Within PBE0, a neutral phosphorus vacancy (site 1 of 2) in Al3 As1 P2 (space group P3m1) (periodic cell with 24 atoms) is found to have a theoretical gap between filled and empty levels of 0.000 eV.
Within DFT (PBE), a neutral zirconium interstitial in β-Zr2N2S (periodic cell with 40 atoms) is found to have a theoretical gap between filled and empty levels of 0.000 eV.
Within DFT (PBE), S substituting for As (site 5 of 6) in Ga2AlAs3 (space group Cm) (16.7% S) is found to have a theoretical gap between filled and empty levels of 0.000 eV.
Within hybrid DFT (HSE06), a neutral gallium-on-aluminum antisite in Al1 As4 Ga2 In1 (space group Pm) (periodic cell with 32 atoms) is found to have a theoretical gap between filled and empty levels of 0.797 eV.